Simulation summary

HSE06 ΔSCF on r2SCAN+rVV10 geometries predicts that a Cl atom (bonded to Ta; accepting an H bond from N; one of 5 alike) of intact adsorbed TaCl5 on amorphous Si3N4 with 4.3 NH2 and 4.3 NH per nm² (coverage 0.86 per nm²) (remark: not checked against measurements; one small patch, and a learned potential made the glass; the surface is metastable, as it has a lower form; a bond of the surface opens) has a Cl 2p3/2 core-electron binding energy shift (ΔCEBE) from Cl attached to Ta by a bond of 2.32 Å in gaseous TaCl5 of -3.00 eV. r2SCAN ΔSCF on r2SCAN+rVV10 geometries predicts that a Cl atom (bonded to Zr; one of 4 alike) of intact adsorbed ZrCl4 on am-SiO2 with a surface OH concentration of 4.1 per nm² (coverage 0.69 per nm²) (remark: not checked against measurements; one small patch, and a learned potential made the glass; the surface is metastable, as it has a lower form) has a Cl 2p3/2 binding energy shift relative to Cl bonded to Zr in gas-phase ZrCl4 of -1.91 eV, an initial-state term of ΔE_B(Cl 2p3/2) relative to Cl attached to Zr in ZrCl4 gas of -1.16 eV and a Cl 2p3/2 core-level shift minus its initial-state part, relative to Cl bonded to Zr in gas-phase ZrCl4 of -0.75 eV.